Calculated properties

Compound & Case & Functional & Remark & Result \\
\hline
methylated a-SiO$_{2}$ representing SiOCH, with surface densities of 2.8 nm⁻² for Si-CH$_{3}$ and 1.4 nm⁻² for OH & reaction O-H* + WF6 → O-WF5* + HF, 1.45 nm² periodic slab, gas held at 10 Pa & transition-state theory on r²SCAN+rVV10 & this method missed its lab check on sticking probabilities; one patch of a glass that a learned potential made; the slab may have a lower form & Arrhenius activation energy for reaction from the adsorbed state (250 °C) 0.75 eV; base-10 logarithm of the Arrhenius A factor for reaction from the adsorbed precursor state in s⁻¹ at 250 °C 11.2; common logarithm of the forward reaction rate coefficient (per second, from the adsorbed state) at 250 °C 4.0; base-10 logarithm of the reverse rate coefficient in s⁻¹ at 250 °C 4.7; log10 of the reactive uptake coefficient at 250 °C -7.7 \\
a-Si$_{3}$N$_{4}$ with 4.3 NH$_{2}$/nm² and 4.3 NH/nm² & reaction [C5H7O2]* + Ru(dmbd)(CO)3 → [C5H7O2]Ru(dmbd)(CO)2* + CO (Ru(dmbd)(CO)3 = tricarbonyl(2,3-dimethylbutadiene)ruthenium) at a full inhibitor layer of acetylacetone (enol) (bound by Hacac + NH2* → C5H7O2* + NH3; 3.4 per nm²), less one molecule per cell,, 1.16 nm² periodic slab, gas held at 10 Pa & transition-state theory on ωB97M-V//r²SCAN+rVV10 & not checked against measurements; an unconfirmed saddle; its edge-sharing tetrahedra may be unusually reactive; one patch of a glass that a learned potential made; the slab has a lower form; with estimated vibrations & Arrhenius activation energy for reaction from the adsorbed state (250 °C) 1.89 eV; common logarithm of the forward reaction rate coefficient (per second, from the adsorbed state) at 250 °C -4.0; base-10 logarithm of the reverse rate coefficient in s⁻¹ at 250 °C 5.7; log10 of the reactive uptake coefficient at 250 °C -15.3 \\